[DFT (r2SCAN)] CaGa4O7 in C2/c, +0.5% uniaxial strain along [010]: me* = 0.37 m_0
[r2SCAN+D3(BJ)] C10H6As4Te4 in Fmmm: me* = 0.73 m_0